Calculations on thallium nickel oxide (Tl2Ni2O7) [Fd-3m, cubic] (temperature: 900, doping: 19) with r2SCAN+U with spin-orbit coupling yield a conductivity mass of electrons (n = 10¹⁹ cm⁻³, T = 900 K) of 6.30 m₀, a peak thermoelectric power factor (PF) for electrons at 900 K with a constant relaxation time of 10 fs of 47.2 μW/(cm K²), a best-axis power factor S²σ at optimal electron doping at 900 K for a relaxation time of 10 fs of 47.2 μW/(cm K²), a hole conductivity effective mass at 900 K and a carrier concentration of 10¹⁹ cm⁻³ of 6.93 m₀, a p-type power factor maximised over carrier concentration at 900 K for a 10 fs scattering time of 35.2 μW/(cm K²) and a p-type PF_max (best axis, 900 K, τ = 10 fs) of 35.2 μW/(cm K²).